Simulation summary

formula	symmetry	method	remark	energy of mixing from CdMnTe2 and ZnMnTe2 in the P312 structure [meV/atom]
Cd1 Mn3 Te6 Zn2	No. 149	PBE	not the ground state; doubtful: the cell and its end members may not have kept one structure	6.327